First-principles data

interstitial H in the Σ5 (210)[001] symmetric tilt GB of CaF2-structured NiSi2 (lowest-energy interstitial site, one solute atom per 1.30 nm²) was studied in r2SCAN meta-GGA (remark: not checked against measurements), where its energy of the segregated solute minus that of the solute at an interstitial site in bulk NiSi2 equals -1.38 eV.